{"formula": "HfOsP", "sg": "P-62m", "xc": "HSE06", "remark": "not checked against measurements; the lattice has imaginary phonons at 295 K in one or more functionals", "combined area of the spin-up and spin-down Fermi surfaces [Å⁻²]": 17.3, "average Fermi velocity [×10⁵ m/s]": 3.88, "N(E_F) [states/(eV atom)]": 0.523}